LaRu4Bi12 in Im-3 | DFT (r2SCAN) | theoretical band gap: 0.00 eV
TaMnCu2O6 in #12 | DFT (r2SCAN) | net magnetization: 0.20 Bohr magnetons per atom
Ru2SiSe4 in #227 | DFT (r2SCAN) | mass density: 6.45 g/cm3 | energy above the lowest-energy combination of other phases: 325 meV atom⁻¹ | E_coh per atom: 4.13 eV/atom | N(E_F): 0.18 per eV per atom
MoVKF6 in #47 | r2SCAN+rVV10 | enthalpy of formation: -2.87 eV/atom
Sc2GeF8 in P4/nmm | r2SCAN+rVV10 | atomic volume: 16.2 Å³/atom
NiCoU in #63 | DFT (r2SCAN) | bulk modulus B_0: 140 GPa
Al(OH)2F·H2O in Cmc21 | r2SCAN+rVV10 | theoretical minimum direct band gap: 6.06 eV
NaCsO in #166 | vdW-DF3-opt2 | mass density: 4.13 g/cm3 | energy above the lowest-energy combination of other phases: 13 meV atom⁻¹
IrTa in #51 | DFT (PBE) | shear modulus μ: 96 GPa | modulus of elasticity: 257 GPa
MoZrTe2S2 in #156 | DFT (r2SCAN) | theoretical band gap: 0.00 eV
Tc2TiO6 in #162 | DFT (r2SCAN) | net magnetization: 0.00 Bohr magnetons per atom
AlHTe in #31 | hybrid DFT (HSE06) | theoretical band gap: 3.27 eV